{"compound": "MgCrB4", "space_group": "P6/mmm", "method": "r²SCAN", "Curie Weiss temperature [K]": -718}